Calculated properties

[r2SCAN] wurtzite AlN alloyed with Yb at 16.7% of the cation sites, unstressed single-domain crystal, disorder represented by a single Al₄₀Yb₈N₄₈ quasirandom cell (remark: not checked against measurements): piezoelectric constant e33 = 1.81 C/m2, piezoelectric constant e31 = -0.69 C/m2, piezoelectric constant e15 = -0.32 C/m2, e31,f piezoelectric coefficient of a substrate-clamped film = -1.44 C/m2
[r²SCAN+rVV10] Pca2_1 HfO₂ (010) slab in vacuum (6 cation layers), c as the polar axis, uptake of 3 H₂O per surface in a 26 Å² cell (remark: not checked against measurements): surface stress σs parallel to the 5.04 Å side of the cell (+ tensile, − compressive) = -1.60 N/m, diagonal component of the surface stress tensor perpendicular to the 5.04 Å lattice vector (tension taken as positive) = -1.01 N/m, magnitude of the shear component of the surface stress along the 5.04 Å axis = 0.29 N/m
[r²SCAN+rVV10//rev-vdW-DF2] Si2H6 adsorbed on Mo(110) precovered with 10.7 F per nm², 1.12 nm² cell (remark: the same calculation in rev-vdW-DF2 missed its lab check on clean surfaces; the layer rearranges into a higher form than its reference, and a lower one may exist; an adsorbed state may be short-lived; it may split as it lands; the layer has a lower arrangement that the search missed): adsorption energy, with more negative values meaning stronger binding = -0.71 eV
[r²SCAN ΔSCF on r²SCAN+rVV10 geometries] Ir(111)-(2×2)-O (θ = 1/4, fcc sites), O atom (bonded to H and C, and to Ir of the surface; donating an H bond to O) of intact adsorbed acetylacetone (enol), adsorption density 0.98 nm⁻² (remark: not checked against measurements; a bond of the surface opens): core-level O 1s binding-energy shift (relative to O bonded to H and C in gaseous Hacac, after adding the adsorbate-free surface's work function) = -1.52 eV, initial-state part of the O 1s shift (relative to O bonded to H and C in gaseous Hacac, after adding the adsorbate-free surface's work function) = 1.47 eV, final-state (screening) part of the O 1s shift (relative to O bonded to H and C in gaseous Hacac, after adding the adsorbate-free surface's work function) = -2.99 eV